Calculated properties

Task: estimate the LDA result for a neutral Te-on-Se antisite (site 4 of 4) in Pt3TeSSe4 [Cm] (27-atom cell).
Answer: density of states within about 0.4 eV of the Fermi level 0.255 states/eV per atom

Q: What does r2SCAN give for neutral antisite antimony on the palladium sublattice (Sb_Pd) in BiPd2Sb [P-6m2] (supercell of 32 atoms)?
A: The density of states within about 0.4 eV of the Fermi level is 0.453 states/eV per atom.